DFT results

Measurements on Al2O3 (C2/m) find a band gap of 7.4 eV (θ). HSE06 gives θ-Al2O3 [C2/m] a calculated bandgap of 6.6 eV.

PBEsol+D3(BJ) predicts that orthorhombic caesium metaphosphate [Immm] has a calculated bandgap of 5.0 eV.